Simulation summary

- Bi2Hf3S3 (space group P-62m): MS2 (remark: doubtful: it includes the strain energy of another functional's geometry) formation enthalpy -0.84 eV/atom
- VAgCaO4 (space group Cmcm): PBE+U formation enthalpy -2.36 eV/atom
- SnZr2HfSe8 (space group I-4): MACE-MPA-0 (machine-learned potential) formation enthalpy -0.90 eV/atom
- ZnSiN2 (space group P-6m2): DFT (PBEsol) formation enthalpy -0.11 eV/atom
- ZrLa2N2S2 (space group P-6m2): DFT-LDA formation enthalpy -1.60 eV/atom
- CuK5Se3 (space group P-62m): DFT (PBEsol) formation enthalpy -0.84 eV/atom
- bixbyite Al2O3 (space group Ia-3): SevenNet-l3i5 (machine-learned potential) formation enthalpy -2.99 eV/atom; vs lab value: Al2O3 (corundum (α), R-3c): formation enthalpy -399.09 kcal/mol (298 K)
- Si6C5Ge (space group P3m1): r2SCAN+rVV10 (remark: doubtful: it includes the strain energy of another functional's geometry) formation enthalpy -0.10 eV/atom